Calculated properties

1. Pt2Co (Pnma): r2SCAN normalized volume derivative of the magnetic moment, (V/M)(dM/dV) 0.38, bulk modulus B 241 GPa
2. ZnCdRb2Cl6 (R-3): r2SCAN+rVV10 ΔHf -1.80 eV per atom
3. C34H42Cl2N2 (P-1): r2SCAN+rVV10 shifted to the HSE06 gap refractive index at 589 nm for light polarized at 42° to b 1.62, refractive index at 589 nm in a direction 34° from the a axis 1.74, refractive index n for 589 nm light polarised at 35° to the c axis 1.82
4. molybdenum dioxydibromide (Pmm2): r2SCAN+rVV10 average volume of molybdenum atoms by Bader partitioning 10.1 Å3, average volume of oxygen atoms by Bader partitioning 14.3 Å3, average volume of bromine atoms by Bader partitioning 38.1 Å3
5. Mg5Sc4 (I4/mmm): r2SCAN rigidity modulus 25.4 GPa, elastic modulus 64.9 GPa, ν 0.27, crystal density 2.36 g/cm3, bulk modulus B 47.9 GPa, universal anisotropy 6.2
6. Rh2Ca3As4 (C2/m): r2SCAN shortest Rh–As distance 2.43 angstrom, shortest Ca–As distance 2.98 angstrom
7. AmAgRaSe3 (Cmcm): r2SCAN+rVV10 local magnetic moment on Am 6.03 Bohr magnetons
8. LaCu3Ru4O12 (Im-3): r2SCAN B0 234 GPa
9. RbTlSe (P21/m): r2SCAN+rVV10 electron mass parallel to the b-axis 0.21 mₑ, effective mass mn* for electrons 8° away from [10−1] 0.37 mₑ, effective mass mn* for electrons 2° away from [101] 1.7 mₑ
10. Ba2AsI (R-3m): r2SCAN+rVV10 computed VBM–CBM gap 1.39 eV
11. ScY3Ca4Se8 (R-3m): r2SCAN shortest Sc–Se distance 2.83 angstrom, shortest Y–Se distance 2.88 angstrom, shortest Ca–Se distance 2.91 angstrom
12. Sn6SbTe3S2 (C2/m): r2SCAN+rVV10 L* 87, colour parameter a* -1, CIE 1976 b* coordinate 1, C* (CIELAB color) 1
13. VHfB4 (P6/mmm): r2SCAN imaginary part of the interband dielectric function at 3 eV 13, imaginary part of the interband dielectric function at 5 eV 8.6
14. NpCu2Li2Se4 (C2/m): r2SCAN absolute value of eQV_zz/h at the copper nucleus 4.85 MHz, highest Cu NQR frequency 2.80 MHz
15. IrNd3O7 (P2_1/c): r2SCAN magnitude of the Ir spin magnetic moment with spin-orbit coupling, excluding 4f moments 0.73 Bohr magnetons, total spin moment without the 4f contribution (with SOC) 0.81 μB per formula unit
16. Ga11CuCo4 (P2/m): r2SCAN g(EF) 0.29 per eV per atom